{"formula": "monoclinic HfO2", "sg": "P21/c, monoclinic", "case": "V_O–H_i, O site type: 4 × Hf at mean 2.20 Å, spin polarization 0 μB at q = -1 and 1 μB at q = -2", "xc": "HSE06", "remark": "such energies were too low in their lab check", "vertical photoionization energy (electron release from charge -2) [eV]": 1.05}
{"formula": "Sn on Cu's site in amorphous Cu50Zr50", "case": "mean over sites", "xc": "PBEsol on r2SCAN geometries", "remark": "not checked against measurements; a learned potential made the glass", "substitution energy (against bulk Sn and bulk Cu) [eV]": -0.38}
{"formula": "TiO2:In,Cl (rutile, 1 In_Ti + 1 Cl_O in 16 f.u.)", "case": "lowest in energy of the arrangements tried, relaxed to σij = 0, Cm space group, indexed on the ideal rutile cell with a ≤ b", "xc": "PBEsol", "remark": "not checked against measurements; the rutile cell can't hold a distortion that may lower it; the cell is polar, so this may be a frozen ferroelectric's response; undoped rutile TiO2 comes out much too soft; includes local shifts around the defects", "ionic polarization from formal charges [μC/cm²]": 7.5}
{"formula": "In-doped layered hexagonal GaN (8.33% of cation sites, layers held flat)", "case": "pinned to the wurtzite polymorph's (0001) surface mesh, biaxial in-plane strain of 0%, cation disorder from a single Ga44In4N48 SQS", "xc": "PBEsol", "remark": "not checked against measurements", "energy relative to the wurtzite film [meV per formula unit]": 542.0}
{"formula": "AlN(10-10) with 1 ML OH atop surface Al and 1 ML H atop surface N (one per site)", "case": "band of the N-H stretch of weakly hydrogen-bonded NH bonded to three Al (one mode per cell) at the reacting site before the step O-H* + HfCl4 → O-HfCl3* + HCl, simulation cell of 0.9 nm²", "xc": "r2SCAN+rVV10", "remark": "not checked against measurements", "infrared intensity (per cell, field normal to the surface) [km/mol]": 16}
{"formula": "amorphous In-Ga oxide (In:Ga = 1:2)", "case": "In atom (bonded to 5 O; to 6 O without the defect; 2.58 Å from the defect) at an O vacancy (charge 0; the missing O was bonded to 2 In and 2 Ga; nearest metals In at 1.8 Å, Ga at 2.1 Å, Ga at 2.1 Å, In at 2.6 Å and Ga at 3.3 Å)", "xc": "HSE06 on r2SCAN geometries", "remark": "such values missed their lab check, which had only other elements; a learned potential made the glass", "quadrupole coupling C_Q of ¹¹⁵In [MHz]": 345}
{"formula": "the aqueous conversion of [AsO3(H3SiO4)]²⁻ (tetrahedral, singlet, ligand bound by 1 O, protonated at O ×3) to [AsO2(H2SiO4)(OH)]²⁻ (tetrahedral, singlet, ligand bound by 1 O, protonated at O ×2)", "case": "balanced by liquid water; ligand, in any protonation state: silicate", "xc": "LC-ωPBE-D3(BJ)/SMD//B3LYP-D4 with no outer waters", "remark": "not checked against measurements", "standard Gibbs energy change at 25 °C [kJ/mol]": -1.6}
{"formula": "In-Ga-O in the amorphous phase (In:Ga at. ratio 3:1)", "case": "Ga atom (bonded to 5 O; to 4 O without the defect; 3.59 Å from the defect) at an O vacancy with one H 3.7 Å away (charge -1; as H on metal; the missing O was bonded to 2 In and 1 Ga; the metals nearest to the vacant site are In at 2.0 Å, In at 2.0 Å, In at 3.4 Å, In at 3.4 Å and In at 3.5 Å)", "xc": "HSE06 on r2SCAN geometries", "remark": "such values missed their lab check; a learned potential made the glass; metals trap two of the electrons, and in HSE06 such forms are almost never as stable as charge +1", "quadrupole coupling C_Q of ⁷¹Ga [MHz]": -5.7}
{"formula": "initially clean Al(111) with 3.6 F atoms added per nm²", "case": "recoil ejection of F from the surface, 0.83 nm² slab at 0 K, outermost F launched along the outward normal, 1 bond to substrate Al", "xc": "r²SCAN", "length of its F-Al bond to the surface (before the kick) [Å]": 1.65, "Bader charge of the kicked F (before the kick) [e]": -0.85, "mean Bader charge of the Al bonded to it (before the kick) [e]": 1.48}
{"formula": "rutile SnO2", "case": "point defect Na_Sn", "xc": "DD-RSH-CAM", "zero phonon line (hole capture at charge -1) [eV]": 2.27, "relaxation energy (hole capture at charge -1) [eV]": 1.23, "mean phonon energy (hole capture at charge -1) [meV]": 62, "lower bound on the Huang Rhys factor (hole capture at charge -1)": 19.7, "classical barrier to nonradiative capture (hole capture at charge -1) [eV]": 0.22, "emission peak if radiative (hole capture at charge -1) [eV]": 1.04}
{"formula": "single adatom of Ru at a step of type A (square microfacet) on Mg(0001)", "xc": "r2SCAN+rVV10", "remark": "this method missed its lab check on barriers; the adatom is metastable, as it's lower once it enters or rearranges the surface; it may sink or react before it hops", "hopping barrier on the upper terrace [eV]": 0.076, "hopping barrier along the step's foot [eV]": 0.811, "barrier for descending the step by exchange, from its upper edge [eV]": 0.076, "Ehrlich-Schwoebel barrier by exchange (descent saddle less terrace saddle) [eV]": 0.000}
{"formula": "zinc-blende GaP", "sg": "F-43m", "case": "Os on Ga's site, charge 0, spin 1/2, about C3v symmetry, nucleus: Ga with 4 P at 2.36 to 2.40 Å, 3.82 Å from the atom with the most spin, mean of 6 alike", "xc": "r2SCAN on HSE06 geometries", "net spin on the atom (in its Voronoi cell) [electrons]": 0.005}
{"formula": "Al3Sc", "sg": "Pm-3m", "case": "L12 structure, in shear on (110) along [001], other stresses relaxed", "xc": "RPBE", "remark": "the same calculation in r2SCAN missed its lab check; in r2SCAN an instability sets in before the peak", "ideal shear strength (first peak of the true stress) [GPa]": 14.7}
{"formula": "hydroxylated alpha-Al2O3 (0001) carrying 15.3 × 10¹⁴ bridging OH/cm²", "case": "band of the antisymmetric deformation of CH3 bonded to C (mixed with the scissor of CH2 bonded to C and Ru; C-C stretch of C bonded to three C and Ru; 6 modes per cell) at the reacting site after the step Ru(dmbd)(CO)3 → Ru(dmbd)(CO)2* + CO (dmbd = 2,3-dimethylbutadiene), simulation cell of 1.4 nm²", "xc": "rev-vdW-DF2", "remark": "not checked against measurements; the product may have lower forms", "infrared intensity (per cell, field normal to the surface) [km/mol]": 13}
{"formula": "lone Cl adatom on bare wurtzite ZnO(10-10)", "xc": "transition-state theory on rev-vdW-DF2 with r2SCAN+rVV10's prefactor", "remark": "the same calculation in r2SCAN+rVV10 missed its lab check on barriers", "rate per path of hopping in the easiest direction (25 °C) [s⁻¹]": 1.5e+08, "rate per path of hopping in the easiest direction (100 °C) [s⁻¹]": 1.2e+09, "rate per path of hopping in the easiest direction (250 °C) [s⁻¹]": 1.3e+10, "rate per path of hopping in the easiest direction (400 °C) [s⁻¹]": 5e+10}
{"formula": "cubic In2O3", "case": "point defect Pd_In, indium site of S6 point symmetry, defect with charge +1 e", "xc": "HSE06 (partly with r2SCAN force constants) + T-matrix", "remark": "not checked against measurements; the defect's scattering is probably a little low; a charged defect's resonance can depend on the cell's size", "lowest resonant phonon-scattering frequency (sharp or broad, from the scattering phase shifts) [THz]": 4.1}
{"formula": "N2O adsorbed on Ge(100)-(2×1) with one OH and one H per dimer, all OH on the same side of the row", "case": "coverage 0.78 per nm², reacted: split into N2 (unbound) and O (on Ge), 1 N-O bond opened", "xc": "ωB97M-V//r2SCAN+rVV10", "remark": "not checked against measurements; other products may be lower", "reactive adsorption energy from the gas (negative if exothermic) [eV]": -3.90}
{"formula": "reaction Rh(acac)3* → Rh(CH3C(O)CC(CH3)O)(acac)2* + H* on Al/Rh-terminated RhAl(110)", "case": "acac: acetylacetonate", "xc": "harmonic transition-state theory on RPBE//rev-vdW-DF2", "remark": "the barrier may be far too high, as the path may not begin at the reactant's lowest pose; the reactant is unbound in this method, so this means little", "log10 of the forward rate constant in s⁻¹ (200 °C)": 1.4, "log10 of the forward rate constant in s⁻¹ (300 °C)": 3.5, "log10 of the forward rate constant in s⁻¹ (400 °C)": 5.0}
{"formula": "clean Pd(111)", "case": "reaction H2O → OH* + H* (dissociative adsorption), surface supercell of 1.05 nm²", "xc": "r2SCAN+rVV10", "remark": "not checked against measurements; r2SCAN+rVV10's magnetism here may be an artefact", "adsorption energy before reaction (negative if bound) [eV]": -0.53, "reaction energy (from the separated reactants to the product) [eV]": -0.15, "reaction energy (from the separated reactants to the product, at the best site found) [eV]": -0.29}
{"formula": "beryllium- and germanium-codoped wurtzite AlN, with 16.7% and 16.7% of cation sites occupied, respectively", "case": "zero stress, single Al32Be8Ge8N48 SQS, lowest-energy unconstrained switching path found, 48 f.u. reversed", "xc": "HSE06 on r2SCAN+rVV10 geometries", "remark": "not checked against measurements", "switching barrier [meV per formula unit]": 86.6}
{"formula": "4H-SiC (P63mc) with a substitutional S concentration of 3.0×10²¹/cm³ (6.25% of Si lattice sites)", "case": "periodically repeated neutral dopants, k site coordinated by 4 C, r2SCAN lattice constants of the pristine host, site symmetry m, no SOC", "xc": "TASK on r2SCAN geometries", "remark": "not checked against measurements; other states lie between the host-like edges", "calculated change in the band gap on doping (between the host-like band edges) [eV]": -0.089}
{"formula": "rutile GeO2", "sg": "P42/mnm, tetragonal", "case": "point defect Mn_Ge, charge 0, spin 3/2, about D2h symmetry, nucleus: Ge with 6 O at 1.87 to 1.91 Å, 3.43 Å from the atom with the most spin, mean of 4 alike", "xc": "HSE06", "remark": "the isotropic part lacks core polarization", "principal ⁷³Ge hyperfine value (smallest in size) [MHz]": -0.81, "principal ⁷³Ge hyperfine value (middle in size) [MHz]": -0.81, "principal ⁷³Ge hyperfine value (largest in size) [MHz]": -1.08}
{"formula": "WC", "sg": "P-6m2, hexagonal", "case": "point defect Ge_W, element-rich limits at μi = μi(pure element) or where a vacancy formation energy reaches zero, other compounds neglected", "xc": "RPBE on r2SCAN geometries", "remark": "not checked against measurements", "solution energy (W-rich, Ge from bulk Ge) [eV]": 5.35, "solution energy (C-rich, Ge from bulk Ge) [eV]": 4.95}
{"formula": "clean (110) face of GaAs", "case": "reaction H2S(g) → SH* + H* (dissociative adsorption; SH goes to the Ga atom and H to the As atom) at two top atoms that face each other across a trough (bare Ga and bare As), surface supercell of 1.35 nm²", "xc": "transition-state theory on r2SCAN+rVV10", "remark": "this method missed its lab check on barriers", "log10 of the rate of crossing the barrier in s⁻¹ (from the gas at 1 Torr, per free site, 700 °C)": 4.7, "log10 of the rate constant of crossing the barrier in s⁻¹ (from the adsorbed state, 400 °C)": 10.7, "log10 of the rate constant of crossing the barrier in s⁻¹ (from the adsorbed state, 550 °C)": 11.0, "log10 of the rate constant of crossing the barrier in s⁻¹ (from the adsorbed state, 700 °C)": 11.3}